Q: What does DFT (r2SCAN) give for LaZrC (space group #59)?
A: The E_f is -0.53 eV atom⁻¹.

Q: What does hybrid DFT (HSE06) give for Cs4BaSr3Bi4 (space group I-42m)?
A: The E_f is -0.82 eV atom⁻¹.

Q: What does BLYP give for TiCuGa2 (space group P4/mmm)?
A: The E_f is -0.24 eV atom⁻¹.

Task: estimate the DFT (PBEsol) result for CdHg3SeTe3 (space group #38).
Answer: E_f -0.22 eV atom⁻¹